Simulation summary

SrGa5 (P6/mmm), (10-10) surface, 11.8 Å film; r²SCAN; surface energy: 0.72 J m⁻²
triclinic Y6Sb2As3Te (No. 2); r²SCAN; density of states N(E) averaged over approximately EF ± 0.4 eV: 0.205 states/eV per atom
tetragonal In2AlTe4 (No. 121), (101) face, film 11.3 angstroms in thickness; GGA-PBEsol; ionization potential: 4.74 eV
orthorhombic TiNbZnSn (No. 47), Pb substituting for Sn, on 1 of 8 sublattice sites; vdW-DF2; density of states N(E) averaged over approximately EF ± 0.4 eV: 0.547 states/eV per atom
monoclinic ordered Sn0.6Ge0.4 (No. 5), As substituting for Sn (site 1 of 6), on 1 of 18 sublattice sites; r²SCAN; a: 6.211 Å; lattice parameter b: 31.03 Å; lattice parameter c: 4.401 Å; average distance from the dopant site to its 4 nearest neighbors: 2.642 Å; volume change per atom: -0.633 %
tetragonal Nb8In (No. 139), (110) face, film 13.9 angstroms in thickness; rMS-RPBEl; theoretical energy band gap: 0.00 eV
Ta3Mo8 (C2/m), (100) surface, 11.3 Å film; r²SCAN+rVV10; density of states N(E) averaged over approximately EF ± 0.2 eV: 0.738 states/eV per atom
orthorhombic LaCoC2 (No. 38), (110) face, film 11.8 angstroms in thickness; r²SCAN; ionization potential: 2.98 eV
orthorhombic CaMg5Pt6 (No. 65); r²SCAN; density of states N(E) averaged over approximately EF ± 0.4 eV: 0.226 states/eV per atom
SrCuS2 (Cmcm), (001) surface, 9.0 Å film; r²SCAN+SOC (remark: doubtful: it includes the strain energy of another functional's geometry); surface energy: 0.59 J m⁻²
monoclinic KLaTi2O6 (No. 12), neutral O-site vacancy (2-fold site), cell size N_atoms = 30; r²SCAN; theoretical largest gap near EF: 3.321 eV; theoretical energy gap between occupied and unoccupied states: 0.618 eV
monoclinic MgZn3S3Te (No. 6); GGA-PBEsol; bulk modulus B: 64 GPa